Calculated properties

r2SCAN+rVV10 run on Cu4HgTe4 (space group Immm) finished: heat of formation = -0.04 eV per atom
DFT-r2SCAN run on Li2BeBrCl3 (space group R-3) finished: calculated smallest direct gap = 5.53 eV
DFT-r2SCAN run on CaRu2As2 (calcium ruthenium arsenide) (space group #139) finished: lowest principal value of ρ_e-ph at room temperature from the r2SCAN functional = 15.91 μΩ·cm
r2SCAN+rVV10 run on BeThO3 (beryllium thorium oxide) (space group #4) (remark: without LO-TO splitting) finished: maximum zone-center phonon frequency (no LO-TO splitting) = 1029 1/cm